WNbSe4 (space group P-6m2), under biaxial strain of +3.6% in the (0001) plane
functional: rev-vdW-DF2
density of states within about 0.2 eV of the Fermi energy: 0.514 states/eV per atom
ΔE vs. the undeformed cell: 33.07 meV per atom
⟨σ∥⟩ (tension positive): 6.377 GPa

PtCoGeSi (space group P21)
functional: r2SCAN
density of states within about 0.2 eV of the Fermi energy: 0.356 states/eV per atom

VTaC2 (space group P4/mmm), same cell size and shape as TaNbC2
functional: PBE
density of states within about 0.2 eV of the Fermi energy: 0.588 states/eV per atom
Fermi velocity averaged over the Fermi surface: 4.604 10⁵ m/s
GH: 163.5 GPa
VRH-averaged elastic modulus E: 390.2 GPa
elastic constant C11: 434.2 GPa
elastic constant C12: 111.8 GPa

fluorite-type cobalt disilicide, under biaxial strain of -1% in the (001) plane
functional: LDA
density of states within about 0.2 eV of the Fermi energy: 0.329 states/eV per atom
Fermi velocity averaged over the Fermi surface: 7.676 10⁵ m/s
ΔE vs. the undeformed cell: 1.844 meV per atom
⟨σ∥⟩ (tension positive): -2.423 GPa

delta′-Ti2N (space group I41/amd)
functional: PBEsol
density of states within about 0.2 eV of the Fermi energy: 0.431 states/eV per atom

ordered Hf0.5Ti0.5C (space group P4/mmm)
functional: PBEsol
density of states within about 0.2 eV of the Fermi energy: 0.151 states/eV per atom
Fermi velocity averaged over the Fermi surface: 5.316 10⁵ m/s
polarization-averaged intraband plasma energy: 3.512 eV
Drude plasma frequency for light polarized in the basal plane: 3.486 eV
c-axis Drude plasma frequency: 3.564 eV
ρ0λ averaged over transport directions: 25.21 10⁻¹⁶ Ω m²

MnCrSi2 (space group P21), +2% uniaxial deformation along [010]
functional: PBE
density of states within about 0.2 eV of the Fermi energy: 0.802 states/eV per atom
spin polarization ratio near the Fermi energy: 3.60 %
max. atomic spin moment ms: 1.253 μB
ΔE vs. the undeformed cell: 4.369 meV per atom
σ (uniaxial, tension positive): 5.666 GPa

AlB2-type tungsten diboride (space group P6/mmm)
functional: r2SCAN
density of states within about 0.2 eV of the Fermi energy: 0.435 states/eV per atom
Fermi velocity averaged over the Fermi surface: 7.895 10⁵ m/s

VAlS4 (space group Cmmm)
functional: PBE
remark: doubtful
density of states within about 0.2 eV of the Fermi energy: 0.363 states/eV per atom

Zn3PSb (space group Pmm2)
functional: PBE
density of states within about 0.2 eV of the Fermi energy: 0.174 states/eV per atom

PdPtGeSi (space group Pmn21)
functional: PBE
density of states within about 0.2 eV of the Fermi energy: 0.246 states/eV per atom

CoFeB2 (space group I-4m2)
functional: LDA
density of states within about 0.2 eV of the Fermi energy: 0.588 states/eV per atom
spin polarization ratio near the Fermi energy: -42.00 %
max. atomic spin moment ms: 1.362 μB

α-tungsten semicarbide (space group P-3m1), under biaxial strain of +0.8% in the (0001) plane
functional: r2SCAN
density of states within about 0.2 eV of the Fermi energy: 0.442 states/eV per atom
Fermi velocity averaged over the Fermi surface: 7.164 10⁵ m/s
ΔE vs. the undeformed cell: 2.250 meV per atom
⟨σ∥⟩ (tension positive): 3.501 GPa

ZrWS4 (space group P2/m), at 0.5 GPa
functional: rev-vdW-DF2
density of states within about 0.2 eV of the Fermi energy: 0.528 states/eV per atom

MoNbS2Se2 (space group R3m)
functional: GFN1-xTB (tight binding)
density of states within about 0.2 eV of the Fermi energy: 0.782 states/eV per atom
GH: 19.23 GPa
VRH-averaged elastic modulus E: 51.40 GPa
elastic constant C11: 119.8 GPa
elastic constant C12: 34.79 GPa
elastic constant C13: 17.13 GPa

Al4Ba (space group I4/mmm), under biaxial strain of +4.5% in the (001) plane
functional: r2SCAN
density of states within about 0.2 eV of the Fermi energy: 0.303 states/eV per atom
ΔE vs. the undeformed cell: 27.56 meV per atom
⟨σ∥⟩ (tension positive): 3.763 GPa

WTeO6 (space group P4/mmm)
functional: r2SCAN
remark: doubtful
density of states within about 0.2 eV of the Fermi energy: 0.022 states/eV per atom

Al2CuIr (space group P4/mmm)
functional: PBE
density of states within about 0.2 eV of the Fermi energy: 0.286 states/eV per atom
GH: 72.04 GPa
VRH-averaged elastic modulus E: 188.7 GPa
elastic constant C11: 236.0 GPa
elastic constant C12: 126.2 GPa
elastic constant C13: 141.7 GPa

Pb2GeGa5 (space group P3m1), same cell size and shape as Sn2GeGa5
functional: PBEsol
remark: doubtful
density of states within about 0.2 eV of the Fermi energy: 0.377 states/eV per atom

SrGeS3 (space group R32)
functional: PBE
remark: doubtful
density of states within about 0.2 eV of the Fermi energy: 0.063 states/eV per atom

SrPd2As2 (space group I4/mmm)
functional: r2SCAN
density of states within about 0.2 eV of the Fermi energy: 0.390 states/eV per atom

Co2PBr (space group P-6m2), (0001) biaxial strain, ε∥ = -1.5%, ε⊥ = 0
functional: r2SCAN
remark: doubtful
density of states within about 0.2 eV of the Fermi energy: 0.304 states/eV per atom

NiPdCoMn (space group Pmm2), under biaxial strain of -3% in the (001) plane
functional: LDA
density of states within about 0.2 eV of the Fermi energy: 1.735 states/eV per atom
Fermi velocity averaged over the Fermi surface: 1.740 10⁵ m/s
spin polarization ratio near the Fermi energy: 3.39 %
max. atomic spin moment ms: 1.195 μB

nickel disilicide (NiSi2) (space group Fm-3m)
functional: RPBE
density of states within about 0.2 eV of the Fermi energy: 0.307 states/eV per atom
Fermi velocity averaged over the Fermi surface: 7.060 10⁵ m/s
GH: 45.63 GPa
VRH-averaged elastic modulus E: 122.9 GPa
elastic constant C11: 169.6 GPa
elastic constant C12: 115.7 GPa